Simulation summary

Formula; Case; Theory; Interatomic distance r(Si-O) for the bond to the departing group [Å]
second intermediate in the aqueous cleavage of the Si-O bond of SiF2-O in the ring SiF2O(SiH2O)4 (a cluster model of SiO2) by H3PO4; "3 further explicit waters, etchant at 1 mol/L, associative path; at this point: adduct"; B3LYP-D4/C-PCM; 1.909